Cu7Al2O10 [C2/m]; r2SCANh; ΔH_f: -1.4 eV atom⁻¹
Ca3Y2S6 [C2/m]; r2SCAN meta-GGA; ΔH_f: -2.4 eV atom⁻¹
TaNi4IrCuTe2 [C2/m]; r2SCAN meta-GGA; ΔH_f: -0.3 eV atom⁻¹
AgScSnSe2S2 [Imma]; r2SCAN+rVV10; ΔH_f: -1.0 eV atom⁻¹